Calculated properties

DFT-PBEsol gives Ra2Ba3SrSe6 in Cm (remark: doubtful: it relaxed to a cell whose proportions differ from the given one's by over 8%) a longitudinal speed of sound in a polycrystal of 3.530 km/s, a transverse speed of sound in a polycrystal of 2.005 km/s and an elastic Debye temperature of 202.4 K.
DFT-PBEsol gives AuCu2Zn in Pmmm a longitudinal speed of sound in a polycrystal of 4.109 km/s, a transverse speed of sound in a polycrystal of 1.782 km/s and an elastic Debye temperature of 252.8 K.
DFT-PBEsol predicts that Mn2Fe3 in C2/m has a longitudinal speed of sound in a polycrystal of 6.631 km/s, a transverse speed of sound in a polycrystal of 3.399 km/s and an elastic Debye temperature of 514.6 K.
DFT-PBEsol gives Mn2InGe in P4/mmm a longitudinal speed of sound in a polycrystal of 4.982 km/s, a transverse speed of sound in a polycrystal of 2.706 km/s and an elastic Debye temperature of 371.6 K.